[CCSD(T)//ωB97X-D3(BJ)] the gas-phase dissociative electron attachment e⁻ + Ga(O2CH) → Ga + O2CH⁻ (remark: not checked against measurements): thermochemical threshold at 0 K = 1.32 eV
[DFT (r2SCAN)] a-In-Zn-O (cation ratio In:Zn = 5:1), O atom (bonded to 3 In; 3.58 Å from the defect) at an O vacancy (charge +2; the missing O was bonded to 4 In; nearest metals In at 2.1 Å, In at 2.2 Å, In at 2.4 Å, In at 2.8 Å and In at 3.6 Å) (remark: such values missed their lab check; a learned potential made the glass): ¹⁷O QCC (C_Q) = 3.45 MHz, EFG asymmetry parameter η = 0.64
[RPBE] H2O on unpassivated, bare Cu(110), molecularly adsorbed at 0.93 per nm² (remark: the same calculation in r2SCAN+rVV10 missed its lab check): E_slab+ads − E_slab − E_ads,free = -0.16 eV
[harmonic transition-state theory on RPBE//rev-vdW-DF2] surface reaction AlH(CH3)2Cl* + Ti(CH3)Cl2* → Ti(CH3)2Cl2* + AlH(CH3)Cl* on the Al-terminated γ-TiAl(110) surface (remark: a bond is so stretched that an adsorbate may be little more than its pieces; may include the slab's own magnetism; close to its periodic image, so may depend on the cell's size; a lower path, on which other bonds change too, may exist; the barrier may be far too high, as the path may not begin at the reactant's lowest pose; only an estimate, as no saddle converged): 200 °C forward rate constant per site at unit coverages, log10(k/s⁻¹) = 2.0, 300 °C forward rate constant per site at unit coverages, log10(k/s⁻¹) = 3.9, 400 °C forward rate constant per site at unit coverages, log10(k/s⁻¹) = 5.2
[r²SCAN+rVV10] bare W(110) surface, N atom (in C8H23HfN4; bonded to 2 C and Hf) of reacted Hf(NMe2)4 (split into C8H23HfN4 (on W) and H (on W)), coverage = 0.88/nm2 (remark: other products may be lower): bond distance R(N–C) = 1.45 angstrom, bond distance R(N–Hf) = 2.08 angstrom, vertical distance above the highest heavy atom of the adsorbate-free surface = 4.7 angstrom
[hybrid DFT (HSE06)] Ga dangling bond (two As and one O neighbours) near the interface of Al2O3 on Ga-terminated GaAs(001), 0.5 Å into the GaAs from interface 2, the lower cation-terminated (001) face of GaAs against Al2O3, total charge +1, reaction: Ga-H + H in a bond of the channel → bare Ga + H2 (remark: one path at one site in one model; the bonds that change differ from those named; the reactants have a lower arrangement; not checked against measurements): forward activation energy = 0.73 eV, ΔE_rxn = -0.42 eV
[hybrid DFT (HSE06)] bixbyite yttrium oxide, O_{i}-O_{i} complex, most stable geometry for each charge state (remark: the supercell may bias an open shell's anisotropy; not checked against measurements): biaxial strain coefficient of the defect formation energy ((001) plane, tensile positive), lowest value over all orientations, charge state +1, Fermi energy at the valence-band edge = -209 meV/%, upper bound over defect orientations of the formation energy change per unit tensile biaxial strain in the (001) plane, charge +1, Fermi level at VBM = -134 meV/%, dE_f/dε for uniaxial stress ∥ [110] (ε > 0 in tension, q = +1, E_F = E_VBM, min. over orientations) = -147 meV/%, max. dE_f/dε over orientations (uniaxial stress ∥ [110], tensile ε > 0, q = +1, E_F = E_VBM) = -11 meV/%
[r²SCAN+rVV10//rev-vdW-DF2] SiCl2 on a tetragonal MoSi2(110) surface terminated by both Mo and Si atoms (remark: the same calculation in rev-vdW-DF2 missed its lab check): chemisorption or physisorption energy (negative if bound) = -2.66 eV, ΔE_form with HCl, SiH4 and H2 gases as the energy reference = -2.58 eV
[CCSD(T)//ωB97X-D3(BJ)] gaseous AlCl3(AsH3), name: (arsine)trichloroaluminium (remark: not checked against measurements): IP_vert = 11.14 eV, adiabatic electron affinity (EA_a) = 0.87 eV, vertical detachment energy (VDE) of the anion = 2.30 eV
[rev-vdW-DF2] adsorbed Al(CH3)3F on Rh(111) (remark: a bond is so stretched that an adsorbate may be little more than its pieces; a pose with a barely broken bond is lower; some starts fell apart, so it may be short-lived): shortest C–Rh bond length between adsorbate and surface = 2.09 angstrom, shortest F–Rh bond length between adsorbate and surface = 2.35 angstrom, Al–C bond length in the adsorbate = 1.95 angstrom, Al–F bond length in the adsorbate = 1.72 angstrom
[r²SCAN+rVV10] clean C54-TiSi2(001) with adsorbed SiH2I2, molecularly adsorbed at 0.64 per nm² (remark: the thin slab distorts; the surface is metastable, as it has a lower form; at best metastable, as a reacted form is lower in r2SCAN+rVV10): shortest bond from adsorbate I to surface Ti = 2.91 angstrom, largest adsorption-induced change in I-Si bond length = 0.065 angstrom, largest adsorption-induced change in Si-H bond length = 0.007 angstrom
[transition-state theory on HSE06-D3(BJ)//r²SCAN+rVV10] OH-terminated amorphous Ta2O5 (4.7 OH nm⁻²), bis(ethylcyclopentadienyl)ruthenium adsorbed on a full inhibitor layer of acetylacetone (enol) (bound by Hacac + OH* → C5H7O2* + H2O; 3.1 per nm²), simulation cell cross-section 1.27 nm² (remark: not checked against measurements; crowded by its periodic images; one patch of a glass that a learned potential made; the slab has a lower form; with estimated vibrations): Arrhenius parameter E_a of molecular desorption at 250 °C = 0.83 eV, log10 of the first-order rate constant for molecular desorption in s⁻¹ at 150 °C = 8.3, log10 of the first-order rate constant for molecular desorption in s⁻¹ at 250 °C = 10.2, log10 of the first-order rate constant for molecular desorption in s⁻¹ at 350 °C = 11.5
[hybrid DFT (HSE06)] AlN (aluminum nitride), point defect As_{Al}, charge -3, spin 1/2, about C1 symmetry, nucleus: Al with 4 N at 1.81 to 1.90 Å, 3.22 Å from the atom with the most spin (remark: this charge is never the stable one): ²⁷Al quadrupolar coupling constant = -4.97 MHz, EFG asymmetry parameter η = 0.54, net unpaired spin inside the atomic Voronoi polyhedron = 0.007 electrons, local s-channel spin population (PAW-sphere projection) = 0.003 electrons, p-orbital spin population in the atom's PAW sphere = 0.004 electrons, integrated d spin density inside the atomic PAW sphere = 0.002 electrons
[LAK + Landauer transport] interstitial O at the Σ3 (112)[1-10] symmetric tilt grain boundary in CsCl-type NiAl, 4.98 solute atoms per nm² (remark: the same calculation in r2SCAN missed its lab check on pure metals' clean boundaries): added area-specific resistance vs. the undoped boundary = 0.625 fΩ m², specific resistance = 0.930 fΩ m², average electron reflection coefficient = 49.3 %, area-normalised Landauer conductance, G/A = 0.5296 ×10¹⁵ S/m²
[ωB97M-V/SMD//B3LYP-D4 with no outer waters and a literature proton hydration energy] dissociation of [Co(H2PO4)(H2O)5]⁺ into [Co(HPO4)(H2O)5] and H⁺ in aqueous solution, ligand, in any protonation state: phosphate (remark: this method missed its lab check; the method's mean absolute error on like measurements is 4.1 log units; a structure keeps a stray imaginary mode): pKa (25 °C) = 3.1, standard Gibbs free energy of reaction at 25 °C = 17.6 kJ/mol
[r²SCAN+rVV10] AsH3 adsorption on chlorinated monoclinic HfO2(-111) bearing 2.3 μ1-Cl and 6.9 μ2-Cl per nm², molecularly adsorbed at 0.76 per nm²: deformation energy of the substrate = 0.00 eV, E_def(adsorbate) = 0.00 eV, adsorbate-surface interaction energy relative to the deformed fragments = -0.22 eV, ΔE_c,nl on adsorption (nonlocal dispersion term) = -0.14 eV, ΔZPE_ads = 0.03 eV, maximum harmonic frequency of the adsorbate = 2213 cm⁻¹
[ωB97X-D3(BJ)] gaseous C2F5Cl, name: chloropentafluoroethane: ZPE = 0.758 eV, min. harmonic vib. freq. = 71 cm⁻¹, highest harmonic vibrational frequency = 1373 cm⁻¹
[B3LYP-D4/C-PCM with 12 explicit outer waters] aqueous-phase [CdCl(H2O)5]+, geometry: octahedral, multiplicity: 1: av. Cd–Cl bond distance = 2.595 angstrom, mean bond length ⟨Cd–O_w⟩ = 2.372 angstrom, hydrogen-bond number N_HB (donor: solute, acceptor: outer waters) = 10, number of H-bonds accepted by the solute from the outer waters = 5
[PBEsol on rescaled r²SCAN geometries] Ta (tantalum) (Im-3m), free-standing (100) nanofilm (thickness 1.82 nm), 11 ML thick (remark: this method missed its lab check on elements' work functions): work function Φ = 3.90 eV
[r²SCAN+rVV10] zinc-blende CdTe (F-43m), Cu on Cd's site: r_min(Cu–Te), charge state q = 0 = 2.61 angstrom, off-center distance of the Cu dopant, charge state 0 = 0.01 angstrom
[ωB97M-V//ωB97X-D3(BJ)] gaseous HiPr-amd, name: N,N'-diisopropylacetamidine: IP_vert = 7.97 eV, adiabatic IE = 7.61 eV
[DFT (r2SCAN)] interstitial Cl in amorphous Ga2O3, at a site where it rests at charge -1 as a chloride ion, with Cl bonded to Ga at 2.20 Å, Fermi level at the conduction band minimum, against ½Cl2 (remark: a learned potential made the glass; not checked against measurements; one site in one model): ΔE_f (charge -1) = -1.57 eV
[LAK on r²SCAN geometries] reduced-density amorphous InGaZnO4 (ρ = 5.53 g cm⁻³), Zn atom (neighbours O at 1.94, 1.99, 2.04 and 2.35 Å; nearest metal Ga at 2.96 Å; 6.34 Å from the defect) at an O vacancy holding one H (charge 0; as H on metal; the missing O was bonded to 1 In, 2 Ga and 1 Zn; nearest metals Ga at 1.8 Å, In at 2.5 Å, Ga at 2.6 Å, Zn at 2.6 Å and Zn at 3.3 Å) (remark: not checked against measurements; a learned potential made the glass; it may ionize in a larger cell; the isotropic part lacks core polarization; this form is never the stable one in HSE06): a_iso(⁶⁷Zn) = 15.8 MHz, zinc-67 principal hyperfine parameter A of smallest magnitude = 15.5 MHz, ⁶⁷Zn hyperfine coupling A_yy (intermediate-magnitude principal value) = 15.6 MHz, principal value of A(⁶⁷Zn) with the largest magnitude = 16.3 MHz
[transition-state theory on optB88-vdW//r²SCAN+rVV10] a-Si2N2O with NH2, OH and NH surface densities of 1.7, 3.4 and 3.4 nm⁻², B2H6 adsorbed, simulation cell cross-section 1.18 nm² (remark: not checked against measurements; one patch of a glass that a learned potential made; the slab has a lower form): Arrhenius parameter E_a of molecular desorption at 250 °C = 0.34 eV, log10 of the first-order rate constant for molecular desorption in s⁻¹ at 150 °C = 10.8, log10 of the first-order rate constant for molecular desorption in s⁻¹ at 250 °C = 11.6, log10 of the first-order rate constant for molecular desorption in s⁻¹ at 350 °C = 12.1, log10 of the first-order rate constant for molecular desorption in s⁻¹ at 450 °C = 12.5